Simulation summary

crystal, symmetry, theory, remark, formation energy [eV per atom], experimental value
Pb2Cd2S3Te, "Cm, #8", r2SCAN+SOC, doubtful: it includes the strain energy of another functional's geometry, -0.55, -
ZrRu, "Cmcm, #63", rVV10, doubtful: it includes the strain energy of another functional's geometry, -0.51, ZrRu (Pm-3m): formation enthalpy = -150 kJ/mol (calorimetry)